DFT results

Within hybrid DFT (HSE06), MAX-phase GaNb2C (remark: doubtful: it includes the strain energy of another functional's geometry) is found to have a total-energy difference E − E_R3m of -3.96 meV/atom.